Computed values

Calculations on Co4NiSi10 (space group C2/m) with optB88-vdW yield a V/N of 13.2 Å^3/atom.
Calculations on RhRu7 (space group Amm2, no. 38) with PBEsol yield a calculated band gap of 0.00 eV.
Calculations on zirconium(IV) telluride (ZrTe2) (space group P6_3/mmc, no. 194) with LDA (VWN) (remark: doubtful: it includes the strain energy of another functional's geometry) yield an energy relative to the 1T phase of 129.3 meV per atom.
Calculations on TaNbW2Mo2 (space group Amm2) with MACE-MPA-0 (machine-learned potential) yield a V/N of 16.6 Å^3/atom.